Calculated properties

With HSE06 on r2SCAN geometries, we obtain for In2O3:Nb (Ia-3, [Nb] = 9.5×10²⁰ cm⁻³, 3.12% of In sites) (periodic supercell, dopant charge state q = 0, site next to 6 O, undoped r2SCAN cell parameters, site point group 2, SOC not included) (remark: not checked against measurements; another form is close in energy, and other methods may prefer it; its carriers just fill a band of the ordered array, and might be free in a random alloy) a mean energy of the lowest Nb d level in the conduction band (above the valence band edge) of 4.54 eV, a bottom of the lowest Nb d level in the conduction band (above the valence band edge) of 4.51 eV, a top of the lowest Nb d level in the conduction band (above the valence band edge) of 4.57 eV, a filling of the lowest Nb d level in the conduction band of 0.0 % and a share on Nb of the lowest Nb d level in the conduction band of 61 %.